Simulation summary

According to HSE06+D3(BJ), TaW3S5Se3 in Pm has a density of states within about 0.4 eV of the Fermi energy of 0.162 states/eV per atom. According to hybrid DFT (HSE06), a (001)-oriented surface of AsCaLi in Pnma, orthorhombic (15.7 Å thick film) has an avg. NN distance rNN of 2.697 Å, a height difference between the highest and lowest nuclei in the film of 14.52 Å and a shortest interatomic distance of 2.544 Å. According to HSE12s, a (100) film of MnAu3 (about 8 Å thick) has a theoretical band-gap energy of 0.0 eV. According to rev-vdW-DF2, La2Pt2SiGe3 in Amm2 (remark: doubtful: it includes the strain energy of another functional's geometry) has a ΔE_mix vs. Cmcm LaPtGe2 and Cmcm LaPtSi2 of 24.32 meV/atom. At the DFT (PBEsol) level, Lu incorporated on the Ti sublattice (Lu_{Ti}) (site 3 of 3) in Ba2O13Ti6 in C2/m, monoclinic (1/12 substitution) shows a density of states within about 0.4 eV of the Fermi energy of 0.295 states/eV per atom. According to r²SCAN+rVV10, a sheet of thallium oxychloride in Pmmn, orthorhombic (layer count 2) has a cleavage energy Ecl of 0.2 J/m^2. According to DFT (PBEsol), CdPb4S2SeTe2 in C2/m, monoclinic has a ΔEf of -0.4 eV atom⁻¹. At the hybrid DFT (HSE06) level, Pb incorporated on the Y sublattice (Pb_{Y}) in rocksalt yttrium nitride in Fm-3m, cubic (1/16 substitution) (remark: doubtful) shows a total spin moment per cell of 0.500 μB and a max. atomic spin moment ms of 0.104 μB. According to HSE12s, a sheet of Mo2S5TeW in Cm, monoclinic (1-layer) (remark: doubtful) has a directional harmonic mean hole mass ⟨1/mh*⟩⁻¹ of 0.487 m_0. According to PET-OMat-S (machine-learned potential), Cd2Zn3Se2Te3 in Cm has a Hill shear modulus of 19.37 GPa, a Hill-averaged Young's modulus of 50.49 GPa, a Hill-averaged Poisson ratio of 0.303, a polycrystalline longitudinal elastic wave velocity vl of 3.567 km/s, a transverse sound velocity vt of the polycrystalline aggregate of 1.895 km/s and a Debye temperature (elastic) of 203.8 K. According to DFT (PBEsol), a neutral O vacancy (next to 2 Hf) in SrSnHf2O6 in R3 (30-atom cell, from the pure elements) has a defect formation enthalpy ΔHf of 6.1 eV. At the PET-OMat-S (machine-learned potential) level, In4Pd5Zr in P4/mmm, tetragonal (remark: without LO-TO splitting) shows a highest Γ-point phonon frequency of 179 cm⁻¹. At the DFT (PBEsol) level, V substituting for W in Rb3NaW2O8 in P-3m1 (1 in 6) (remark: doubtful: two programs disagree under PBEsol) shows a ΔE_sub of 1.7 eV. According to DFT (LDA), a (101)-oriented surface of palladium(II) selenide in P4_2/mmc, tetragonal (12.7 Å thick film) (remark: doubtful: it includes the strain energy of another functional's geometry) has a surface energy per unit area of 0.6 J/m^2. At the DFT (r2SCAN) level, a (100) film of Ag4PdSn (film thickness ~9 Å, plane indexed on the ordered lattice, Ni replacing the outermost Ag atoms) shows a density of states within about 0.2 eV of the Fermi energy of 0.567 states/eV per atom. According to SevenNet-l3i5 (machine-learned potential), Mo4NiW in P-1, triclinic has a Hill shear modulus of 50.66 GPa, a Hill-averaged Young's modulus of 142.1 GPa, a Hill-averaged Poisson ratio of 0.402, a polycrystalline longitudinal elastic wave velocity vl of 5.229 km/s, a transverse sound velocity vt of the polycrystalline aggregate of 2.113 km/s and a Debye temperature (elastic) of 287.1 K. According to rVV10, MoSSe3W in P2/m, monoclinic has a mean atomic volume of 21 Å^3/atom. According to r²SCAN+SOC, Cd incorporated on the Ag sublattice (Cd_{Ag}) in AgBiLa2 in P4/mmm, tetragonal (1/8 substitution) has a ΔE_sub of -0.2 eV. At the DFT (PBEsol) level, Ge6S3Se2Te in Cm shows a lattice parameter along the a axis of 12.89 Å, a unit-cell edge length b of 3.880 Å, a unit cell dimension c of 11.24 Å and a conventional unit cell angle β of 112.1 °. At the r²SCAN+rVV10 level, Bi incorporated on the La sublattice (Bi_{La}) in a sheet of FI2La (1/9 substitution) shows a ΔE_sub of 6.1 eV. At the DFT (r2SCAN) level, CaScSe2 in P4/mmm, tetragonal shows a density of states within about 0.2 eV of the Fermi energy of 0.427 states/eV per atom and an average Fermi velocity of 5.515 10⁵ m/s. According to hybrid DFT (HSE06), Se incorporated on the Te sublattice (Se_{Te}) (site 2 of 6) in a sheet of Bi5S3SbTe6 (1/12 substitution) (remark: doubtful: it includes the strain energy of another functional's geometry) has a ΔE_sub of -0.4 eV. At the PBEsol+DMFT level, Ti incorporated on the Mn sublattice (Ti_{Mn}) (site 1 of 2) in FeMn3S6 in R-3, rhombohedral (1/9 substitution) shows a highest long-lived on-site d-electron moment in the paramagnetic (PM) phase of 3.783 μB and a largest instantaneous d-shell magnetic moment of 3.932 μB. According to mTASK, CsNa2S3SeTa in Cm, monoclinic has a conduction-band effective mass of 1.47 m_0. According to WC, a (110)-oriented surface of AgSbSn in F-43m, cubic (11.9 Å thick film) (remark: doubtful: it includes the strain energy of another functional's geometry) has a surface energy per unit area of 0.5 J/m^2. At the LDA+U level, Cl substituting for B in PdNi2B in Cmcm (1 in 6) shows a density of states within about 0.4 eV of the Fermi energy of 0.497 states/eV per atom. According to optB88-vdW, GaMn2Mo in P4/mmm, tetragonal has a density of states within about 0.4 eV of the Fermi energy of 1.025 states/eV per atom, a spin polarization near the Fermi level of -25.82 % and a max. atomic spin moment ms of 0.339 μB. According to DFT (r2SCAN), Ga incorporated on the Ge sublattice (Ga_{Ge}) in AgCaGeNi in P4/nmm, tetragonal (1/8 substitution) has a density of states within about 0.4 eV of the Fermi energy of 0.569 states/eV per atom. According to HSE12s, a sheet of Ta5Te2 in I4/mmm (1 layer) (remark: doubtful) has a WF of 3.9 eV. According to PET-OMat-S (machine-learned potential), Sc6Sb3AsSe2 in C2/m has a mean atomic volume of 23 Å^3/atom. According to BLYP, Sb incorporated on the Te sublattice (Sb_{Te}) in Cd3MgTe4 in P-43m, cubic (1/16 substitution) (remark: doubtful) has a total spin moment per cell of 0.167 μB and a max. atomic spin moment ms of 0.023 μB. According to vdW-DF3-opt1, As3Cd3PbSb3Sn2 in Cm, monoclinic (remark: doubtful: it includes the strain energy of another functional's geometry) has a ΔE_mix vs. R3m CdSnAsSb and R3m CdPbAsSb of -0.647 meV/atom.